Simulation summary

Compound	Space group	Method	Formation energy per atom [eV atom⁻¹]	observed
rock-salt barium monosulfide	Fm-3m	DFT-PBE	-2.13	formation enthalpy = -440 kJ/mol, or -2.3 eV/atom (NaCl type (B1), 298 K)